DFT results

ΔSCF r2SCAN gives the NV⁻ center in 3C-SiC with three side Sn atoms under (−1, −1, +2)% strain a ZPL of 1.267 eV.

ΔSCF r2SCAN predicts that a negatively charged NV defect in diamond subjected to a strain ε = (−0.3%, −0.3%, +1%) has a ZPL of 1.957 eV.

ΔSCF with r2SCAN (spin-purified singlet) predicts that strained hexagonal BN (ε = (+1, 0)%) with C impurities at (0,0), (1,1) and (2,0) on the boron sublattice and at (0,-1), (0,0) and (1,1) on the nitrogen sublattice has a ZPL of 1.684 eV.

VASP (PBE, k-mesh) predicts that OV⁰ (Ge+Ge+Ge cap) in 3C-SiC at strain ε = (+1, +1, +1.2)% has a ZPL of 0.9649 eV, a Huang–Rhys S factor of 1.04 and a radiative lifetime (τr) of 86.4 ns.